Relaxed structures from a DFT study of B on Si's site at the C core of the basal 90° Shockley partial in SiC (P63mc)

They can include metastable forms and reference structures, such as a clean host or a free molecule. Learned potentials proposed many of the starting structures, and made any amorphous part.

The defect in the dipole's cell (BC448Si447, net moment 1 μB), relaxed in r2SCAN:
896
Lattice="19.5304 -20.1947 -1.4829 17.7455 20.1947 1.5496 0 0 12.3107" pbc="T T T"
C 7.036 -2.977 -0.101
Si 5.355 -2.256 -0.113
C 19.101 -17.97 -0.036
Si 20.904 -17.346 -0.037
C 20.983 -15.451 -0.012
C 15.688 -15.423 -0.015
Si 17.464 -14.798 -0.009
Si 22.778 -14.829 -0.005
C 17.498 -12.906 0.013
C 22.814 -12.922 0.022
Si 15.736 -12.27 0.014
Si 21.041 -12.287 0.02
Si 26.39 -12.32 0.045
C 10.428 -10.413 0.024
C 15.734 -10.393 0.033
C 21.051 -10.391 0.04
Si 13.96 -9.77 0.032
Si 19.27 -9.758 0.041
Si 24.619 -9.752 0.049
C 8.648 -7.948 0.005
C 13.937 -7.894 0.049
Si 10.418 -7.342 0.033
C 31.811 -5.317 0.026
Si 6.946 -4.846 -0.039
Si 28.178 -4.586 0.036
C 33.732 -2.811 -0.008
C 28.168 -2.608 0.001
Si 31.965 -2.155 -0.023
C 26.399 -10.399 0.051
C 19.248 -7.862 0.061
C 24.614 -7.833 0.065
C 29.973 -7.828 0.051
Si 15.69 -7.252 0.06
Si 21.019 -7.231 0.066
Si 26.398 -7.184 0.066
C 10.408 -5.497 0.054
C 15.639 -5.371 0.084
C 20.967 -5.339 0.088
C 26.382 -5.259 0.08
Si 12.134 -4.807 0.082
Si 17.384 -4.725 0.09
Si 22.735 -4.696 0.095
C 12.084 -2.928 0.134
C 17.269 -2.833 0.113
C 22.622 -2.8 0.124
Si 10.316 -2.413 0.11
Si 15.463 -2.219 0.117
Si 20.79 -2.189 0.119
Si 26.23 -2.087 0.131
C 20.583 -0.304 0.138
Si 18.769 0.323 0.129
C 15.256 -0.333 0.153
Si 13.422 0.275 0.195
Si 24.047 0.376 0.192
C 25.861 -0.222 0.301
C 9.898 -0.577 0.45
C 8.313 -0.56 1.1
C 29.601 -0.198 1.303
C 4.447 -2.874 1.442
Si 7.899 -2.393 1.434
Si 2.723 -2.214 1.447
C 2.932 -0.319 1.409
Si 4.767 0.289 1.36
Si 31.411 0.394 1.429
C 4.939 2.181 1.427
Si 6.783 2.76 1.434
Si 18.247 -17.331 1.505
C 23.657 -15.473 1.529
C 18.327 -15.44 1.526
Si 14.834 -14.771 1.528
Si 20.111 -14.812 1.531
C 14.856 -12.891 1.549
Si 7.769 -7.344 1.537
C 7.781 -5.493 1.52
C 30.994 -2.759 1.529
Si 34.669 -2.187 1.524
Si 29.204 -2.064 1.501
C 34.872 -0.292 1.489
Si 36.684 0.334 1.499
C 31.584 2.277 1.499
Si 33.363 2.887 1.511
Si 28.168 3.027 1.527
C 6.821 4.672 1.492
C 28.18 4.87 1.541
Si 29.949 5.457 1.539
C 12.207 9.776 1.55
Si 10.43 10.433 1.543
C 15.8 12.31 1.529
C 21.102 12.285 1.533
Si 17.587 12.932 1.527
Si 22.876 12.893 1.534
Si 12.242 12.97 1.528
C 17.645 14.825 1.505
C 22.914 14.767 1.509
Si 14.1 15.483 1.502
Si 19.439 15.453 1.499
C 19.555 17.35 1.468
Si 17.813 17.995 1.469
C 20.15 -12.913 1.554
C 25.488 -12.948 1.576
Si 13.091 -12.264 1.551
Si 18.383 -12.28 1.555
Si 23.713 -12.298 1.566
C 13.086 -10.401 1.568
C 18.387 -10.392 1.575
C 23.724 -10.391 1.583
Si 11.311 -9.797 1.565
Si 16.611 -9.76 1.576
Si 21.941 -9.756 1.583
Si 27.291 -9.753 1.594
C 11.299 -7.939 1.575
C 16.585 -7.872 1.596
C 21.927 -7.851 1.602
C 27.295 -7.822 1.601
Si 13.05 -7.289 1.592
Si 18.347 -7.24 1.603
Si 23.705 -7.213 1.607
Si 29.079 -7.178 1.589
C 13.016 -5.42 1.62
C 18.292 -5.353 1.625
C 23.664 -5.311 1.627
C 29.092 -5.24 1.576
Si 9.544 -4.911 1.596
Si 14.746 -4.747 1.629
Si 20.049 -4.714 1.631
Si 25.444 -4.652 1.63
Si 30.923 -4.665 1.562
C 10.511 2.082 1.646
C 21.253 2.229 1.646
C 26.435 2.389 1.638
Si 12.303 2.764 1.646
Si 17.699 2.836 1.64
Si 22.986 2.881 1.645
C 12.238 4.67 1.604
C 17.616 4.726 1.611
C 22.923 4.762 1.61
Si 8.629 5.279 1.559
Si 14.02 5.328 1.603
Si 19.378 5.366 1.607
Si 24.664 5.435 1.596
C 8.636 7.215 1.554
C 13.992 7.238 1.579
C 19.341 7.258 1.583
C 24.645 7.302 1.578
C 29.954 7.322 1.559
Si 12.204 7.859 1.569
Si 17.558 7.879 1.578
Si 22.87 7.899 1.579
Si 28.18 7.928 1.563
C 17.551 9.771 1.557
C 22.858 9.768 1.562
Si 15.777 10.406 1.55
Si 21.091 10.4 1.555
Si 26.398 10.388 1.565
C 9.565 -3.084 1.651
C 14.648 -2.857 1.662
C 19.932 -2.82 1.654
C 25.354 -2.748 1.667
Si 12.859 -2.259 1.678
Si 18.117 -2.202 1.654
Si 23.487 -2.162 1.668
C 17.923 -0.316 1.67
C 23.231 -0.28 1.718
Si 16.103 0.307 1.682
Si 21.419 0.34 1.681
C 15.94 2.201 1.65
C 12.579 -0.376 1.765
Si 10.705 0.179 1.887
Si 26.614 0.548 1.875
Si 7.499 0.202 2.743
Si 28.842 0.555 2.814
C 5.621 -0.36 2.874
C 19.101 -17.97 3.042
Si 20.904 -17.346 3.041
Si 6.941 -4.849 3.045
C 7.019 -2.977 2.994
Si 5.343 -2.254 2.973
C 32.225 -0.264 2.98
Si 2.077 0.32 2.957
Si 34.035 0.352 3.023
C 7.687 2.103 2.966
C 2.24 2.212 2.98
C 34.202 2.24 3.048
C 29.009 2.395 3.044
Si 4.059 2.823 2.974
Si 30.77 2.951 3.046
Si 5.933 5.327 3.032
C 14.975 14.841 3.044
C 20.292 14.809 3.043
Si 22.078 15.425 3.039
Si 16.781 15.465 3.04
C 16.894 17.364 3.014
C 20.983 -15.451 3.066
C 15.688 -15.423 3.063
Si 17.464 -14.798 3.068
Si 22.778 -14.829 3.072
C 17.498 -12.906 3.09
C 22.814 -12.922 3.099
Si 15.736 -12.271 3.092
Si 21.041 -12.287 3.098
Si 26.389 -12.32 3.123
C 10.429 -10.411 3.102
C 15.734 -10.394 3.111
C 21.051 -10.391 3.117
C 26.398 -10.399 3.129
Si 13.96 -9.771 3.111
Si 19.27 -9.758 3.118
Si 24.619 -9.752 3.127
C 8.647 -7.948 3.083
C 13.938 -7.896 3.13
C 19.248 -7.862 3.139
C 24.614 -7.833 3.142
C 29.973 -7.828 3.129
Si 10.419 -7.347 3.116
Si 15.691 -7.253 3.139
Si 21.019 -7.231 3.144
Si 26.398 -7.184 3.143
C 10.41 -5.502 3.14
C 31.811 -5.317 3.104
Si 28.178 -4.586 3.113
C 33.732 -2.811 3.069
C 28.168 -2.608 3.078
Si 31.965 -2.155 3.055
Si 9.548 2.685 3.139
C 9.529 4.623 3.118
C 14.937 4.709 3.149
C 25.548 4.832 3.136
C 30.812 4.819 3.073
Si 11.321 5.291 3.133
Si 16.708 5.352 3.145
Si 22.03 5.385 3.145
Si 27.302 5.473 3.091
C 11.311 7.218 3.11
C 16.672 7.252 3.12
C 21.997 7.269 3.121
C 27.296 7.329 3.1
Si 9.531 7.859 3.094
Si 14.884 7.87 3.114
Si 20.22 7.886 3.118
Si 25.521 7.919 3.112
C 9.537 9.786 3.082
C 14.883 9.772 3.093
C 20.209 9.768 3.098
C 25.512 9.775 3.106
Si 13.105 10.413 3.086
Si 18.439 10.405 3.092
Si 23.739 10.391 3.098
C 13.127 12.328 3.069
C 18.459 12.3 3.069
C 23.74 12.261 3.079
Si 14.921 12.943 3.065
Si 20.238 12.921 3.067
C 15.641 -5.372 3.164
C 20.966 -5.338 3.166
C 26.382 -5.259 3.158
Si 12.136 -4.813 3.163
Si 17.386 -4.725 3.169
Si 22.734 -4.696 3.173
C 12.084 -2.931 3.212
C 17.275 -2.834 3.194
C 22.621 -2.8 3.202
Si 10.319 -2.409 3.234
Si 15.474 -2.218 3.204
Si 20.788 -2.189 3.197
Si 26.23 -2.087 3.209
C 15.257 -0.333 3.231
C 20.583 -0.304 3.216
Si 18.768 0.323 3.207
C 13.246 2.17 3.199
C 18.608 2.215 3.183
C 23.871 2.261 3.19
Si 15.018 2.815 3.184
Si 20.356 2.853 3.18
Si 25.57 2.976 3.175
C 20.278 4.738 3.151
Si 13.424 0.276 3.277
Si 24.047 0.375 3.269
C 25.86 -0.222 3.379
C 9.898 -0.573 3.53
C 8.312 -0.558 4.178
C 29.602 -0.198 4.381
Si 4.765 0.29 4.441
C 4.445 -2.874 4.527
Si 7.899 -2.392 4.527
Si 2.721 -2.214 4.528
C 2.931 -0.318 4.488
Si 31.411 0.394 4.506
C 4.939 2.182 4.505
Si 6.782 2.763 4.514
C 19.558 17.35 4.545
Si 17.815 17.995 4.546
C 18.004 19.891 4.52
Si 18.247 -17.331 4.583
C 23.657 -15.472 4.607
C 18.327 -15.44 4.604
Si 14.834 -14.771 4.605
Si 20.111 -14.812 4.608
C 14.856 -12.891 4.627
C 20.15 -12.913 4.632
Si 13.091 -12.264 4.629
Si 18.383 -12.28 4.633
Si 23.713 -12.298 4.644
C 13.086 -10.401 4.646
Si 11.311 -9.797 4.645
Si 7.769 -7.343 4.617
C 7.781 -5.491 4.601
Si 30.923 -4.665 4.64
C 30.994 -2.759 4.607
Si 34.67 -2.187 4.602
Si 29.204 -2.064 4.579
C 34.872 -0.292 4.567
Si 36.684 0.334 4.577
C 31.584 2.277 4.577
Si 33.363 2.887 4.589
Si 28.168 3.027 4.604
C 6.82 4.674 4.57
C 28.18 4.87 4.619
Si 8.629 5.28 4.639
Si 29.949 5.458 4.617
C 8.636 7.216 4.632
C 29.954 7.323 4.637
Si 12.204 7.86 4.647
Si 28.18 7.929 4.641
C 12.207 9.776 4.628
C 17.551 9.771 4.634
C 22.858 9.768 4.64
Si 10.43 10.433 4.621
Si 15.777 10.406 4.628
Si 21.09 10.4 4.633
Si 26.397 10.387 4.644
C 15.801 12.31 4.607
C 21.101 12.285 4.611
Si 17.587 12.932 4.604
Si 22.875 12.891 4.612
Si 12.242 12.97 4.605
C 17.646 14.825 4.582
C 22.911 14.766 4.588
Si 14.1 15.483 4.58
Si 19.44 15.453 4.577
C 25.488 -12.947 4.654
C 18.387 -10.392 4.653
C 23.724 -10.391 4.661
Si 16.611 -9.76 4.654
Si 21.941 -9.756 4.661
Si 27.291 -9.753 4.671
C 11.299 -7.938 4.657
C 16.585 -7.872 4.675
C 21.926 -7.851 4.68
C 27.295 -7.822 4.678
Si 13.05 -7.289 4.672
Si 18.347 -7.24 4.681
Si 23.705 -7.213 4.684
Si 29.079 -7.178 4.667
C 13.015 -5.42 4.7
C 18.292 -5.353 4.705
C 23.664 -5.311 4.705
C 29.092 -5.24 4.654
Si 9.544 -4.909 4.686
Si 14.746 -4.748 4.709
Si 20.049 -4.714 4.71
Si 25.443 -4.652 4.708
C 14.648 -2.857 4.741
C 19.932 -2.82 4.734
C 25.354 -2.748 4.745
Si 18.117 -2.202 4.736
Si 23.487 -2.162 4.745
C 17.924 -0.316 4.748
C 10.511 2.081 4.726
C 15.94 2.201 4.729
C 21.253 2.229 4.724
C 26.435 2.389 4.715
Si 12.303 2.763 4.726
Si 17.699 2.836 4.718
Si 22.986 2.881 4.722
C 12.237 4.67 4.682
C 17.616 4.726 4.689
C 22.923 4.762 4.688
Si 14.019 5.328 4.681
Si 19.378 5.366 4.685
Si 24.664 5.436 4.673
C 13.992 7.238 4.656
C 19.341 7.258 4.661
C 24.645 7.302 4.655
Si 17.559 7.879 4.656
Si 22.869 7.898 4.657
C 9.564 -3.083 4.757
Si 12.859 -2.259 4.766
C 12.578 -0.377 4.842
C 23.23 -0.28 4.796
Si 16.103 0.307 4.762
Si 21.419 0.34 4.758
Si 10.703 0.176 4.978
Si 26.614 0.549 4.953
Si 7.5 0.202 5.826
Si 28.842 0.555 5.891
C 5.622 -0.36 5.953
Si 2.077 0.32 6.036
C 7.686 2.103 6.044
C 19.101 -17.969 6.119
Si 20.903 -17.346 6.119
C 20.983 -15.451 6.143
C 15.688 -15.423 6.14
Si 17.464 -14.798 6.146
Si 6.945 -4.844 6.129
C 7.028 -2.973 6.086
C 33.732 -2.811 6.147
Si 5.349 -2.254 6.058
Si 31.965 -2.155 6.133
C 32.224 -0.264 6.058
Si 34.035 0.352 6.101
C 2.24 2.213 6.058
C 34.202 2.24 6.126
C 29.009 2.395 6.121
Si 4.059 2.823 6.053
Si 30.77 2.951 6.123
Si 5.932 5.328 6.111
C 13.127 12.328 6.147
C 18.459 12.3 6.147
Si 14.921 12.943 6.143
Si 20.238 12.921 6.146
C 14.975 14.841 6.122
C 20.292 14.809 6.122
Si 22.077 15.425 6.119
Si 16.781 15.465 6.117
C 16.894 17.364 6.091
Si 22.778 -14.829 6.15
C 17.498 -12.906 6.168
C 22.814 -12.922 6.177
Si 15.736 -12.27 6.169
Si 21.041 -12.287 6.175
Si 26.389 -12.32 6.2
C 10.428 -10.413 6.179
C 15.734 -10.393 6.189
C 21.051 -10.391 6.195
C 26.398 -10.399 6.207
Si 13.96 -9.77 6.19
Si 19.27 -9.758 6.196
Si 24.618 -9.752 6.204
C 8.648 -7.948 6.162
C 13.937 -7.894 6.21
C 19.248 -7.862 6.216
C 24.614 -7.832 6.22
C 29.973 -7.828 6.206
Si 10.418 -7.34 6.199
Si 15.69 -7.252 6.218
Si 21.019 -7.231 6.222
Si 26.398 -7.184 6.221
C 10.408 -5.495 6.227
C 15.639 -5.371 6.245
C 20.967 -5.339 6.244
C 26.382 -5.259 6.235
C 31.811 -5.317 6.182
Si 12.133 -4.808 6.246
Si 17.384 -4.725 6.249
Si 28.178 -4.586 6.191
C 28.168 -2.608 6.156
Si 9.55 2.678 6.223
C 9.529 4.621 6.197
C 14.936 4.708 6.226
C 20.278 4.738 6.228
C 25.548 4.832 6.213
C 30.812 4.819 6.15
Si 11.32 5.289 6.212
Si 16.708 5.352 6.223
Si 22.03 5.385 6.223
Si 27.302 5.473 6.169
C 11.311 7.217 6.188
C 16.672 7.251 6.198
C 21.997 7.269 6.199
C 27.296 7.329 6.178
Si 9.531 7.86 6.172
Si 14.884 7.87 6.192
Si 20.22 7.886 6.196
Si 25.52 7.919 6.19
C 9.537 9.786 6.16
C 14.883 9.771 6.171
C 20.209 9.768 6.176
C 25.512 9.775 6.184
Si 13.105 10.413 6.164
Si 18.439 10.405 6.17
Si 23.739 10.391 6.176
C 23.74 12.261 6.157
Si 22.735 -4.696 6.25
C 12.083 -2.929 6.291
C 17.269 -2.834 6.275
C 22.622 -2.8 6.28
Si 15.462 -2.22 6.291
Si 20.79 -2.189 6.275
Si 26.23 -2.087 6.286
C 15.256 -0.334 6.309
C 20.583 -0.304 6.293
Si 18.769 0.323 6.285
Si 24.047 0.375 6.347
C 13.246 2.168 6.277
C 18.608 2.215 6.261
C 23.871 2.261 6.267
Si 15.016 2.814 6.262
Si 20.356 2.853 6.257
Si 25.57 2.975 6.252
Si 10.317 -2.415 6.362
Si 13.423 0.272 6.359
C 25.86 -0.222 6.456
C 9.9 -0.573 6.605
C 8.319 -0.554 7.256
C 29.601 -0.198 7.458
Si 4.768 0.29 7.521
C 4.439 -2.874 7.603
Si 7.935 -2.395 7.626
Si 2.718 -2.213 7.605
C 2.931 -0.318 7.566
C 34.872 -0.291 7.644
Si 31.411 0.394 7.584
C 4.938 2.183 7.583
Si 6.782 2.761 7.593
C 6.82 4.674 7.648
C 19.555 17.35 7.623
Si 17.813 17.995 7.624
C 18.003 19.892 7.598
Si 18.247 -17.331 7.661
C 23.656 -15.472 7.685
C 18.327 -15.44 7.681
Si 14.834 -14.771 7.683
Si 20.111 -14.812 7.686
C 14.856 -12.892 7.705
C 20.15 -12.913 7.71
C 25.488 -12.948 7.732
Si 13.092 -12.265 7.707
Si 18.383 -12.28 7.711
Si 23.713 -12.298 7.722
C 13.087 -10.403 7.724
C 18.387 -10.393 7.731
C 23.724 -10.391 7.738
Si 11.312 -9.799 7.721
Si 16.611 -9.76 7.732
Si 21.941 -9.756 7.738
Si 27.291 -9.753 7.749
C 11.3 -7.944 7.732
Si 7.773 -7.336 7.695
Si 29.079 -7.178 7.744
C 7.787 -5.485 7.679
C 29.092 -5.24 7.731
Si 30.923 -4.665 7.718
C 30.994 -2.759 7.685
Si 34.669 -2.187 7.68
Si 29.204 -2.064 7.656
Si 36.684 0.334 7.655
C 31.584 2.277 7.654
Si 33.363 2.887 7.667
Si 28.168 3.027 7.682
C 28.18 4.87 7.697
Si 8.629 5.28 7.716
Si 29.949 5.457 7.694
C 8.636 7.216 7.71
C 13.992 7.237 7.734
C 19.341 7.258 7.738
C 24.645 7.302 7.733
C 29.954 7.322 7.714
Si 12.204 7.859 7.725
Si 17.558 7.879 7.734
Si 22.87 7.899 7.735
Si 28.18 7.928 7.718
C 12.207 9.776 7.705
C 17.551 9.771 7.712
C 22.858 9.768 7.718
Si 10.43 10.433 7.698
Si 15.777 10.406 7.706
Si 21.091 10.4 7.711
Si 26.398 10.388 7.722
C 15.8 12.31 7.685
C 21.102 12.285 7.689
Si 17.587 12.932 7.682
Si 22.876 12.893 7.691
Si 12.242 12.97 7.683
C 17.645 14.825 7.66
C 22.913 14.767 7.667
Si 14.1 15.483 7.657
Si 19.439 15.453 7.655
C 16.586 -7.873 7.753
C 21.927 -7.851 7.757
C 27.295 -7.822 7.756
Si 13.046 -7.282 7.753
Si 18.348 -7.24 7.759
Si 23.705 -7.213 7.762
C 13.008 -5.412 7.784
C 18.292 -5.354 7.782
C 23.665 -5.311 7.782
Si 9.552 -4.87 7.782
Si 14.738 -4.745 7.79
Si 20.049 -4.714 7.787
Si 25.444 -4.652 7.785
C 14.626 -2.857 7.829
C 19.933 -2.82 7.811
C 25.354 -2.748 7.822
Si 18.118 -2.202 7.813
Si 23.487 -2.162 7.823
C 17.924 -0.316 7.825
Si 16.103 0.307 7.839
Si 21.419 0.34 7.836
C 10.509 2.063 7.808
C 15.94 2.202 7.806
C 21.253 2.23 7.801
C 26.435 2.389 7.793
Si 12.296 2.754 7.804
Si 17.699 2.837 7.796
Si 22.986 2.881 7.8
C 12.236 4.666 7.759
C 17.616 4.726 7.767
C 22.923 4.762 7.765
Si 14.018 5.325 7.759
Si 19.378 5.366 7.762
Si 24.664 5.435 7.751
C 9.606 -3.046 7.924
Si 12.816 -2.263 7.871
C 12.582 -0.377 7.918
C 23.231 -0.28 7.873
Si 26.614 0.549 8.03
Si 10.705 0.128 8.075
Si 7.518 0.197 8.903
C 5.627 -0.359 9.03
Si 28.842 0.555 8.969
C 7.011 -2.979 9.149
Si 5.344 -2.252 9.129
C 32.224 -0.264 9.136
Si 2.076 0.32 9.113
C 7.686 2.103 9.122
C 2.239 2.213 9.136
Si 4.059 2.823 9.13
C 19.101 -17.969 9.197
Si 20.903 -17.346 9.196
C 20.983 -15.451 9.221
C 15.688 -15.423 9.218
Si 17.464 -14.798 9.224
Si 22.778 -14.829 9.228
C 17.498 -12.906 9.246
Si 15.736 -12.271 9.247
C 8.648 -7.951 9.238
Si 6.941 -4.845 9.2
C 33.732 -2.811 9.225
C 28.168 -2.608 9.234
Si 31.964 -2.155 9.21
Si 34.035 0.352 9.178
C 34.202 2.24 9.203
C 29.009 2.395 9.199
Si 30.77 2.951 9.201
C 30.812 4.819 9.228
Si 5.932 5.328 9.188
Si 27.302 5.472 9.247
Si 9.531 7.859 9.249
C 9.537 9.786 9.238
C 14.882 9.771 9.248
Si 13.105 10.413 9.242
Si 18.439 10.404 9.247
C 13.127 12.328 9.224
C 18.459 12.3 9.225
C 23.743 12.263 9.234
Si 14.921 12.943 9.22
Si 20.237 12.921 9.223
C 14.975 14.841 9.2
C 20.291 14.809 9.199
Si 22.076 15.426 9.197
Si 16.781 15.465 9.195
C 16.893 17.364 9.169
C 22.814 -12.922 9.255
Si 21.042 -12.287 9.253
Si 26.389 -12.32 9.278
C 10.429 -10.414 9.257
C 15.734 -10.394 9.266
C 21.051 -10.391 9.273
C 26.398 -10.399 9.284
Si 13.96 -9.771 9.266
Si 19.271 -9.758 9.274
Si 24.619 -9.752 9.282
C 13.938 -7.895 9.285
C 19.249 -7.862 9.294
C 24.615 -7.833 9.298
C 29.973 -7.828 9.284
Si 10.419 -7.349 9.27
Si 15.691 -7.253 9.294
Si 21.019 -7.231 9.299
Si 26.398 -7.184 9.299
C 10.411 -5.519 9.294
C 15.64 -5.373 9.32
C 20.967 -5.339 9.321
C 26.382 -5.259 9.313
C 31.811 -5.317 9.259
Si 12.103 -4.77 9.321
Si 17.384 -4.725 9.325
Si 22.735 -4.696 9.328
Si 28.178 -4.586 9.268
C 17.272 -2.833 9.349
C 18.608 2.215 9.339
C 23.871 2.261 9.345
Si 9.547 2.679 9.291
Si 15.016 2.814 9.339
Si 20.356 2.853 9.335
Si 25.57 2.975 9.33
C 9.528 4.622 9.272
C 14.936 4.708 9.304
C 20.278 4.738 9.306
C 25.548 4.832 9.291
Si 11.319 5.288 9.288
Si 16.708 5.352 9.3
Si 22.03 5.385 9.3
C 11.311 7.217 9.265
C 16.672 7.251 9.276
C 21.997 7.269 9.277
C 27.296 7.328 9.255
Si 14.884 7.869 9.27
Si 20.22 7.886 9.274
Si 25.52 7.918 9.268
C 20.209 9.768 9.253
C 25.512 9.774 9.261
Si 23.74 10.393 9.254
C 11.949 -2.89 9.374
C 22.622 -2.8 9.358
B 10.319 -2.408 9.422
Si 15.466 -2.219 9.359
Si 20.79 -2.189 9.352
Si 26.23 -2.087 9.364
C 15.257 -0.332 9.386
C 20.584 -0.304 9.371
Si 13.422 0.272 9.433
Si 18.769 0.323 9.362
Si 24.047 0.376 9.425
C 13.247 2.168 9.354
C 25.861 -0.222 9.534
C 9.945 -0.7 9.677
C 8.336 -0.572 10.326
C 29.6 -0.198 10.536
Si 7.944 -2.399 10.643
C 2.931 -0.318 10.643
Si 4.768 0.289 10.595
Si 18.247 -17.331 10.739
C 4.44 -2.875 10.679
Si 2.72 -2.214 10.683
Si 29.204 -2.064 10.734
C 34.872 -0.291 10.722
Si 36.684 0.334 10.732
Si 31.411 0.394 10.662
C 4.938 2.182 10.661
C 31.584 2.277 10.732
Si 6.783 2.761 10.669
Si 33.363 2.887 10.744
C 6.82 4.673 10.726
C 17.645 14.825 10.738
C 22.91 14.765 10.744
Si 14.1 15.483 10.735
Si 19.439 15.453 10.733
C 19.555 17.35 10.701
Si 17.813 17.995 10.702
C 18.003 19.892 10.676
C 23.657 -15.473 10.763
C 18.327 -15.44 10.759
Si 14.834 -14.771 10.761
Si 20.111 -14.812 10.764
C 14.856 -12.892 10.782
C 20.15 -12.913 10.787
C 25.488 -12.948 10.809
Si 13.091 -12.265 10.784
Si 18.383 -12.28 10.788
Si 23.713 -12.298 10.799
C 13.087 -10.403 10.801
C 18.387 -10.393 10.808
C 23.724 -10.391 10.816
Si 11.312 -9.799 10.799
Si 16.611 -9.76 10.809
Si 21.941 -9.756 10.816
Si 27.291 -9.753 10.827
C 11.3 -7.943 10.81
C 16.586 -7.873 10.83
C 21.927 -7.851 10.835
C 27.295 -7.822 10.834
Si 7.773 -7.337 10.769
Si 13.046 -7.282 10.822
Si 18.348 -7.24 10.836
Si 23.705 -7.213 10.84
Si 29.079 -7.178 10.822
C 7.788 -5.486 10.751
C 13.009 -5.413 10.847
C 29.092 -5.24 10.809
Si 9.556 -4.877 10.811
Si 30.923 -4.665 10.795
C 9.623 -3.051 10.795
C 30.994 -2.759 10.762
Si 34.669 -2.187 10.757
Si 28.168 3.027 10.759
C 12.235 4.665 10.837
C 17.616 4.726 10.844
C 22.923 4.762 10.843
C 28.18 4.869 10.774
Si 8.629 5.279 10.792
Si 14.018 5.325 10.836
Si 19.378 5.366 10.84
Si 24.664 5.436 10.829
Si 29.949 5.457 10.772
C 8.636 7.216 10.787
C 13.992 7.237 10.812
C 19.341 7.258 10.816
C 24.645 7.302 10.81
C 29.954 7.322 10.792
Si 12.204 7.859 10.802
Si 17.558 7.879 10.811
Si 22.87 7.899 10.812
Si 28.18 7.928 10.796
C 12.207 9.776 10.783
C 17.551 9.771 10.79
C 22.858 9.769 10.795
Si 10.43 10.433 10.776
Si 15.777 10.406 10.783
Si 21.091 10.4 10.789
Si 26.397 10.387 10.799
C 15.8 12.31 10.762
C 21.102 12.285 10.766
Si 17.586 12.932 10.76
Si 22.876 12.892 10.768
Si 12.242 12.97 10.761
C 18.292 -5.354 10.858
C 23.665 -5.311 10.86
Si 14.738 -4.745 10.859
Si 20.049 -4.714 10.864
Si 25.444 -4.652 10.863
C 14.628 -2.856 10.887
C 19.933 -2.82 10.888
C 25.354 -2.748 10.9
Si 12.818 -2.261 10.887
Si 18.118 -2.202 10.888
Si 23.487 -2.162 10.901
C 17.924 -0.315 10.903
Si 16.103 0.308 10.915
Si 21.419 0.34 10.914
C 10.505 2.064 10.871
C 15.94 2.202 10.884
C 21.253 2.23 10.879
C 26.435 2.388 10.871
Si 12.298 2.754 10.877
Si 17.699 2.837 10.873
Si 22.986 2.881 10.878
C 12.579 -0.374 10.999
C 23.231 -0.28 10.951
Si 10.695 0.146 11.098
Si 26.614 0.548 11.108
Si 7.51 0.19 11.965
Si 28.842 0.555 12.047
C 5.625 -0.362 12.105
C 32.224 -0.264 12.213
Si 2.077 0.32 12.19
C 7.687 2.097 12.196
C 2.24 2.212 12.213
Si 4.059 2.823 12.207
C 16.893 17.364 12.247
Si 34.035 0.352 12.256
C 34.202 2.24 12.281
C 29.009 2.395 12.277
Si 30.77 2.951 12.279
C 9.529 4.619 12.349
C 30.812 4.819 12.306
Si 5.932 5.328 12.266
Si 27.302 5.472 12.324
C 11.311 7.217 12.343
C 27.296 7.328 12.333
Si 9.531 7.859 12.327
Si 14.884 7.87 12.347
Si 25.521 7.918 12.346
C 9.537 9.786 12.316
C 14.883 9.771 12.326
C 20.209 9.768 12.331
C 25.512 9.774 12.339
Si 13.105 10.413 12.319
Si 18.439 10.404 12.325
Si 23.74 10.392 12.331
C 13.126 12.328 12.302
C 18.459 12.3 12.302
C 23.743 12.263 12.312
Si 14.921 12.943 12.298
Si 20.237 12.921 12.3
C 14.975 14.841 12.277
C 20.291 14.809 12.277
Si 22.076 15.425 12.273
Si 16.781 15.465 12.273
C 13.246 2.17 12.432
C 18.608 2.215 12.416
C 23.871 2.261 12.423
Si 9.547 2.676 12.365
Si 15.016 2.815 12.416
Si 20.356 2.853 12.413
Si 25.57 2.975 12.408
C 14.936 4.709 12.382
C 20.278 4.738 12.384
C 25.548 4.832 12.369
Si 11.32 5.289 12.365
Si 16.708 5.352 12.378
Si 22.03 5.385 12.378
C 16.672 7.252 12.353
C 21.997 7.269 12.354
Si 20.22 7.886 12.351
C 18.003 19.892 13.753
